Computed values

r²SCAN+rVV10 gives C₅H₇BClNO₂ (space group Pc, monoclinic) a mean Bader basin volume (C) of 10.9 Å³, a mean Bader basin volume (H) of 4.2 Å³, a mean Bader basin volume (B) of 1.9 Å³, a mean Bader basin volume (O) of 18.3 Å³, a mean Bader basin volume (N) of 13.5 Å³ and a mean Bader basin volume (Cl) of 32.8 Å³.